Simulation summary

Formula & Space group & Method & Remark & Largest spin moment on one atom [μB] \\
\hline
Cd3Mn3S2Se4 & P-3m1 & HSE06 & not the ground state & 4.698 \\